Calculated properties

- C4H14Br2CoN2O6 (P2_1/c, monoclinic), with the lattice vectors of C4H14Cl2CoN2O6: DFT (r2SCAN) (remark: without LO-TO splitting) highest-frequency Γ mode without LO–TO splitting 3553 cm⁻¹
- FeCoAl2 intermetallic (P4/mmm, tetragonal): DFT (r2SCAN) (remark: doubtful: it relaxed to a cell whose proportions differ from the given one's by over 8%; without LO-TO splitting) highest-frequency Γ mode without LO–TO splitting 359 cm⁻¹
- Fe2Ir4GaAl (P4/mmm): MACE-MPA-0 (machine-learned potential) (remark: without LO-TO splitting) highest-frequency Γ mode without LO–TO splitting 309 cm⁻¹
- ordered In0.5Ga0.5F3 (R-3, rhombohedral): SevenNet-l3i5 (machine-learned potential) (remark: without LO-TO splitting) highest-frequency Γ mode without LO–TO splitting 585 cm⁻¹